Simulation summary

orthorhombic Ba5In4Sb6 (Pmmn) by r2SCAN+rVV10, without spin-orbit coupling, over all directions → mean electron effective mass 0.44 electron masses